Calculated properties

Within r²SCAN on r²SCAN+rVV10 geometries, a surface O atom (bonded to H and Zr, and to Hf of the adsorbate; donating an H bond to O; 0.9 Å above the adsorbate-free surface's top heavy atom) beside reacted HfCp2Cl2 (split into C10H10ClHf (on O) and Cl (on Zr)) on hydroxylated m-ZrO₂(1̄11) slab with 4.5 bridge-bonded OH per nm² of surface (coverage 0.75 per nm²) (remark: other products may be lower) is found to have a Bader effective charge of oxygen in the ground state of -1.33 e and a Bader atomic charge q(O) in the core-hole final state, hole charge counted of -0.85 e.

Gallium-site aluminum neighboring gallium-site beryllium in β-Ga₂O₃ (charge -1, on the Ga site with 6 O at 1.94 to 2.07 Å and the Ga site with 4 O at 1.84 to 1.87 Å) was studied in r²SCAN, where its net Bader charge of one oxygen atom located 0.9 Å from the centre of the defect equals -1.48 e, its net Bader charge of one oxygen atom located 2.1 Å from the centre of the defect equals -1.40 e, its net Bader charge of one oxygen atom located 2.2 Å from the centre of the defect equals -1.39 e, its net Bader charge of one oxygen atom located 2.3 Å from the centre of the defect equals -1.39 e, its q_Bader(Ga) for one atom 2.6 Å from the defect center (lower of 2 distinct values at this distance) equals 1.90 e and its partial charge q from Bader analysis of one Ga atom 2.6 Å away from the defect center, the higher in signed value of 2 types there equals 1.99 e.

Hafnium-site aluminum neighboring hafnium-site gallium in ZrHfO₄ (Pc, no. 7) (polar orthorhombic phase, Hf and Zr in alternate (001) planes, charge -2, atom: O with 1 Al at 1.86 Å and 2 Zr at 2.01 to 2.16 Å, 1.9 Å from the defect) was studied in r²SCAN, where its ground-state partial charge on oxygen from Bader analysis equals -1.39 e and its change in O Bader charge relative to the perfect crystal equals -0.04 e.

A surface O atom (bonded to H and Si, and to Ga of the adsorbate; level with the adsorbate-free surface's top heavy atom) beside the adsorbed product of the step O-GaEt2* → O-Ga(CH2CH2)* + C2H6 (earlier: GaEt3 binds at O-H and loses Et as C2H6) on OH-terminated α-cristobalite SiO₂(101) bearing 4.9 single Si–OH groups per square nanometer (coverage 0.61 per nm²) was studied in r²SCAN on r²SCAN+rVV10 geometries (remark: the product may have lower forms), where its Bader effective charge of oxygen in the ground state equals -1.46 e and its Bader atomic charge q(O) in the core-hole final state, hole charge counted equals -0.91 e.